Computed values

MoBiF6 (R-3) | PET-OMat-S (machine-learned potential) (remark: doubtful: it relaxed to a cell whose proportions differ from the given one's by over 8%) | mean atomic volume: 19.4 Å³/atom
LiEuO2 (Pnma) | CHGNet 0.3.0 (machine-learned potential) | mean atomic volume: 13.5 Å³/atom
cubic Mo3Cu intermetallic (Pm-3n) | DFT-HSE06 | mean atomic volume: 14.5 Å³/atom
orthorhombic Tl3ClBr2 (Immm) | DFT-r2SCAN | mean atomic volume: 36.0 Å³/atom
Co2ZrGe2 (I4/mmm) | r2SCAN+rVV10 | mean atomic volume: 14.2 Å³/atom
tetragonal Fe2Ru4InGa intermetallic (P4/mmm) | DFT-PBEsol | mean atomic volume: 13.7 Å³/atom
Au2ZnGa2 (P-3m1) | DFT-PBEsol | mean atomic volume: 17.6 Å³/atom
rhombohedral La2CoIr3 intermetallic (R-3m) | MACE-MPA-0 (machine-learned potential) | mean atomic volume: 18.7 Å³/atom
tetragonal MoRu3Al2 intermetallic (P4/mmm) | DFT-r2SCAN | mean atomic volume: 13.8 Å³/atom
orthorhombic SiN (Pnnm) | DFT-PBEsol | mean atomic volume: 12.6 Å³/atom
TiRu4Ge3 (Pmmm) | MACE-MPA-0 (machine-learned potential) | mean atomic volume: 13.9 Å³/atom
Co2Ni2PdPt5Cu6 (P1) | DFT-PBEsol | mean atomic volume: 12.6 Å³/atom